First-principles data

With r2SCAN+D3(BJ), we obtain for MoSTe (R3m) a unit cell dimension a of 3.350 Å, a c of 19.50 Å, a D_calc of 6.718 g/cm^3, a mean nearest-neighbor separation of 2.519 Å, a d_min(Mo–first shell) of 2.424 Å and a longest Mo bond length in the first coordination shell of 2.709 Å.